Computed values

We ran DFT (r2SCAN) on nitrogen occupying interstitial sites at the (101) twin boundary of MnP-structured NiSi (GB solute coverage = 1.98 atoms nm⁻²) (remark: a lower structure may exist) and found that its minimum N-Si internuclear distance is 1.78 Å, its minimum N-Ni internuclear distance is 1.92 Å, its nitrogen solute charge by Bader partitioning is -2.30 e and its expansion normal to the boundary relative to the clean boundary is 0.08 Å.